DFT results

r2SCAN+rVV10 predicts that monoclinic ScAl7N8 (Cm) has a volume of 10.8 Å³ per atom.